Calculated properties

Ag₂PdY₃ (P3̄m1), constrained to the Y₃PdZn₂ lattice
functional: DFT-PBEsol
DOS within ~0.2 eV of EF: 0.661 states/eV per atom

Zn₄NiCa (P6̄m2), constrained to the CaNiCu₄ lattice
functional: DFT-HSE06
DOS within ~0.2 eV of EF: 0.351 states/eV per atom